Simulation summary

Calculations on the TaHf₂VC₄(11-20) surface (R-3m) (6.3 Å thin film) with DFT (r2SCAN) yield a surface energy γ of 3.39 J/m².

Calculations on the Ru₂ZrSc(110) surface (Fm-3m) (4.5 Å thin film) with DFT (r2SCAN) yield a surface energy γ of 2.18 J/m².

With HSEsol, we obtain for the Au₄Rh(101) surface (I4/m) (10.2 Å thin film) (remark: doubtful: it includes the strain energy of another functional's geometry) a surface energy γ of 1.57 J/m².

With HSE12s, we obtain for the ZrSc₂YSb₂(100) surface (I4mm) (6.2 Å thin film) (remark: doubtful: it includes the strain energy of another functional's geometry) a surface energy γ of 1.18 J/m².

Calculations on the AgPt₂Te₃(0001) surface (P-3m1) (10.3 Å thin film) with DFT (r2SCAN) yield a surface energy γ of 0.17 J/m².

Calculations on the Ge₃Se₄(010) surface (C2/m) (3.7 Å thin film) with DFT (PBEsol) yield a surface energy γ of 0.27 J/m².

With GAM, we obtain for the (100) surface of ScCo2BSi (I4mm) (5.4 Å film) (remark: doubtful: it includes the strain energy of another functional's geometry) a surface energy γ of 2.60 J/m².

With DFT (r2SCAN), we obtain for the SnAu₂Sr₃(101) surface (P4/mmm) (7.2 Å thin film) a surface energy γ of 0.71 J/m².

With PET-OMat-S (machine-learned potential), we obtain for the InSbTe₂(11-20) surface (R3m) (6.4 Å thin film) a surface energy γ of 0.25 J/m².

With HSEsol, we obtain for the NiRhMg₄(110) surface (P4/mmm) (11.0 Å thin film) (remark: doubtful: it includes the strain energy of another functional's geometry) a surface energy γ of 1.35 J/m².

Calculations on the MoTa₃As₃P(010) surface (Cm) (5.0 Å thin film) with hybrid DFT (HSE06) (remark: doubtful: it includes the strain energy of another functional's geometry) yield a surface energy γ of 2.55 J/m².

Calculations on the In₃Sc₂Sr(101) surface (P4/mmm) (3.5 Å thin film) with DFT (PBEsol) yield a surface energy γ of 1.17 J/m².

Calculations on the Cu₈Si(100) surface (I4/mmm) (3.8 Å thin film) with hybrid DFT (HSE06) (remark: doubtful: it includes the strain energy of another functional's geometry) yield a surface energy γ of 1.50 J/m².

Calculations on the (11-20) surface of theta-TaN (P-6m2) (5.9 Å film) with optB88-vdW (remark: doubtful: it includes the strain energy of another functional's geometry) yield a surface energy γ of 3.36 J/m².

Calculations on the Co₃FeSc₂(10-10) surface (P6₃/mmc) (8.4 Å thin film) with DFT (r2SCAN) (remark: doubtful) yield a surface energy γ of 1.98 J/m².

Calculations on the RuV₈(101) surface (I4/mmm) (11.2 Å thin film) with HISS (remark: doubtful: it includes the strain energy of another functional's geometry) yield a surface energy γ of 2.96 J/m².

With DFT (PBEsol), we obtain for the antifluorite dipotassium polonide(111) surface (9.6 Å thin film) a surface energy γ of 0.14 J/m².

With HISS, we obtain for the AgLaF₄(101) surface (P4/mmm) (6.6 Å thin film) (remark: doubtful: it includes the strain energy of another functional's geometry) a surface energy γ of 0.35 J/m².

With PET-OMat-S (machine-learned potential), we obtain for the Al₃NiCo₃(11-20) surface (R3m) (6.6 Å thin film) a surface energy γ of 1.64 J/m².

Calculations on the anticotunnite dimagnesium silicide(001) surface (8.0 Å thin film) with DFT (r2SCAN) yield a surface energy γ of 0.78 J/m².

Calculations on the (100) surface of BaCo2Ga5 (Immm) (8.1 Å film) with DFT (r2SCAN) yield a surface energy γ of 1.15 J/m².

Calculations on the Ga₅IrZr₃(10-10) surface (P-62m) (23.0 Å thin film) with DFT (PBEsol) yield a surface energy γ of 1.65 J/m².

Calculations on the BiScO₃(100) surface (Pnma) (8.8 Å thin film) with DFT (LDA) (remark: doubtful: it includes the strain energy of another functional's geometry) yield a surface energy γ of 1.25 J/m².

Calculations on the Co₂HoSi₂(100) surface (I4/mmm) (5.7 Å thin film) with DFT (PBEsol) yield a surface energy γ of 2.29 J/m².

With DFT (PBEsol), we obtain for the (110) surface of WMo2Cr (F-43m) (8.7 Å film) (remark: doubtful) a surface energy γ of 3.30 J/m².

Calculations on the Zn₃Mg₂Se₂Te₃(11-20) surface (R3m) (6.4 Å thin film) with MACE-MPA-0+D3(BJ) (machine-learned potential) yield a surface energy γ of 0.46 J/m².

With DFT (PBEsol), we obtain for the Hf₂MgO₅(010) surface (Cmcm) (10.3 Å thin film) a surface energy γ of 1.80 J/m².

With MACE-MPA-0 (machine-learned potential), we obtain for the Ag₂Y₃La(110) surface (P4/mmm) (7.6 Å thin film) a surface energy γ of 0.80 J/m².

With DFT (PBEsol), we obtain for the NiTaHf₂(110) surface (P4/mmm) (11.0 Å thin film) a surface energy γ of 2.07 J/m².

With DFT (PBEsol), we obtain for the GaInYLa(110) surface (P4mm) (10.4 Å thin film) a surface energy γ of 1.00 J/m².

Calculations on the Pd₈W(110) surface (I4/mmm) (11.6 Å thin film) with EAM (force field) yield a surface energy γ of 1.36 J/m².

With SCAN+rVV10, we obtain for the (001) face of lanthanum orthovanadate (LaVO₄) (I4₁/a) (14.8 Å thin film) (remark: doubtful: it includes the strain energy of another functional's geometry) a surface energy γ of 0.88 J/m².